Simulation summary

crystal; case; theory; computed smallest direct gap [eV]
half-Heusler YNiSb; (001) biaxial strain, ε_∥ = +3.6%, ε_⊥ = 0; HSEsol; 1.228